Computed values

1. Ir(111) with one fcc-bound O atom per four top-layer Ir atoms (2×2 periodicity), surface Ir atom (bonded to 9 Ir, and to N of the adsorbate; 1.2 Å below the adsorbate-free surface's top heavy atom) beside reacted pyridine (split into C5H4N (on Ir and O) and H (on Ir)), at a coverage of 0.98/nm²: RPBE ΔSCF on r2SCAN+rVV10 geometries (remark: its lab check passed, but had no case like this; other products may be lower) BE(Ir 4f7/2) relative to the Fermi edge with single-line experimental calibration 60.59 eV, Ir 4f7/2 CLS relative to the substrate component -0.22 eV